Within PBEsol, the (110) surface of intermetallic WFe2Al (P4/mmm, tetragonal) (slab thickness = 4.0 Å) is found to have an average DOS within approximately ±0.2 eV of the Fermi level of 0.994 states/eV per atom, a spin polarization ratio near the Fermi energy of -30.55 % and a highest spin magnetic moment among all atomic sites of 0.469 Bohr magnetons.